Computed values

r2SCAN+rVV10 run on melt-quenched amorphous Si18.5La13.5Ti3.6O64.4 (remark: a learned potential made the glass) finished: mass per unit volume = 4.326 g cm⁻³, elastic modulus (E) = 81.9 GPa, avg. CN of cations = 5.35, mean bond length ⟨d⟩ = 2.116 angstrom, ΔE_form = -3.35 eV/atom
r2SCAN meta-GGA run on melt-quenched amorphous Hf33.8Lu3.6Sr2.4O30.1N30.1 (remark: a learned potential made the glass) finished: static dielectric constant ε_0 = 23.2
r2SCAN meta-GGA run on amorphous Ta52La25Nb23 oxide (remark: a learned potential made the glass) finished: static dielectric constant ε_0 = 20.6
r2SCAN meta-GGA run on amorphous Al55Si45 oxynitride with 30% N (remark: a learned potential made the glass) finished: static dielectric constant ε_0 = 7.58
r2SCAN with HSE06's shift run on amorphous Ge49Sb20S31 (remark: a learned potential made the glass) finished: n (λ = 1550 nm) = 4.434
r2SCAN+rVV10 run on amorphous Ge32Se63S5 (remark: a learned potential made the glass) finished: mass per unit volume = 4.038 g cm⁻³, elastic modulus (E) = 15.1 GPa, mean coordination number = 2.64, mean bond length ⟨d⟩ = 2.369 angstrom, ΔE_form = -0.202 eV/atom
r2SCAN meta-GGA run on amorphous Fe66B24Co10 (remark: a learned potential made the glass) finished: mass per unit volume = 7.401 g cm⁻³, mean coordination number = 12.2, mean bond length ⟨d⟩ = 2.446 angstrom, ΔE_form = -0.00637 eV/atom
r2SCAN with HSE06's shift run on amorphous Ge11Te60S29 (remark: a learned potential made the glass; this method failed a lab check: Tauc gap, between like materials) finished: calculated E_Tauc = 0.707 eV
r2SCAN with HSE06's shift run on amorphous Zr53Pb47 oxide (remark: a learned potential made the glass) finished: calculated E_Tauc = 3.35 eV, n (λ = 633 nm) = 2.252
r2SCAN with HSE06's shift run on melt-quenched amorphous Ta16.1Ti11.3Pb4.8O67.7 (remark: a learned potential made the glass) finished: calculated E_Tauc = 4.13 eV, n (λ = 633 nm) = 2.225
r2SCAN with HSE06's shift run on melt-quenched amorphous germanium-silicon-selenium (21 at.% Ge, 39 at.% Si and 40 at.% Se) (remark: a learned potential made the glass) finished: n (λ = 1550 nm) = 3.008
r2SCAN with HSE06's shift run on melt-quenched amorphous Si23.8Al11.5Y3.1O46.3N15.4 (remark: a learned potential made the glass) finished: calculated E_Tauc = 5.42 eV, n (λ = 633 nm) = 1.712
r2SCAN+rVV10 run on amorphous H46B35N14Si5 at 1.932 g/cm³ (remark: a learned potential made the glass) finished: elastic modulus (E) = 133 GPa, mean coordination number = 4.84, mean bond length ⟨d⟩ = 1.726 angstrom, ΔE_form = -0.236 eV/atom, P = 8.8 GPa
r2SCAN with HSE06's shift run on melt-quenched amorphous BCN:H (51 at.% B, 29 at.% C, 15 at.% N and 5 at.% H, density 2.817 g/cm³) (remark: a learned potential made the glass; this method failed a lab check: refractive index) finished: n (λ = 633 nm) = 2.984
r2SCAN with HSE06's shift run on melt-quenched amorphous silicon calcium oxynitride (Ca/(Si+Ca) = 0.06, N/(N+O) = 0.5) (remark: a learned potential made the glass) finished: calculated E_Tauc = 5.23 eV, n (λ = 633 nm) = 1.763
r2SCAN with HSE06's shift run on melt-quenched amorphous germanium-antimony-tellurium-sulfur (20 at.% Ge, 5 at.% Sb, 25 at.% Te and 50 at.% S) (remark: a learned potential made the glass) finished: n (λ = 1550 nm) = 2.639